Computed values

SrPdO3 (space group C2/m, no. 12), +2% (010) biaxial strain; DFT (r2SCAN); unit-cell parameter a 9.867 Å; lattice parameter b 5.364 Å; lattice parameter c 5.442 Å; density ρ 5.764 g/cc; mean nearest-neighbor separation 2.126 Å; shortest Pd–neighbor distance in the first coordination shell 2.001 Å
Ti2Rh4SiGe (space group Cmmm), +0.75% biaxial strain in the (001) plane; hybrid DFT (HSE06); computed band-gap energy 0.00 eV
Y3PbC (space group Pm-3m, no. 221); DFT (PBEsol); Poisson's ratio (Voigt–Reuss–Hill average) 0.199; aggregate compressional wave velocity VP 4.910 km s⁻¹; polycrystalline shear wave velocity 3.011 km s⁻¹; θD^el 348.4 K
YCuTe2 (space group P3m1, no. 156); PET-OMAD-S (machine-learned potential); E_f -0.88 eV/atom